* fluorinated bixbyite In2O3(111), with 3.4 bridging F per nm², after adsorbing 4.5 HF per nm², 1.78 nm² cell: HSE06//r2SCAN+rVV10 (remark: a rebuilt layer, which a real surface needn't reach) shift of the vacuum level from the unmodified surface, relative to the potential deep in the slab 0.55 eV
* a free-standing (111) film of 5 cation layers cut from polar orthorhombic (Pca21) ZrO2, polar axis c, 1×2 cell, with 1 × (OH⁻ added on the positive face and H⁺ added on the negative face) per 92 Å² cell: r2SCAN on r2SCAN+rVV10 geometries (remark: not checked against measurements) bulk energy of the parent phase with respect to monoclinic P21/c bulk 50.0 meV per cation